According to HSE06 ΔSCF, a Si atom (bonded to 4 Si at 2.36 to 2.43 Å; 2.6 Å from the defect's centre; 1.5 Å into the Si from the interface) at interstitial H (charge -1; 0.5 Å into the amorphous SiO2 from the interface) in a stack of SiO2 on Si(111) (remark: atoms' shifts narrowly missed their lab check; one small model of the interface; the frozen core made Si's shifts 12% too large in test molecules) has a Si 2p core-level shift relative to the mean binding energy inside defect-free Si of -0.99 eV.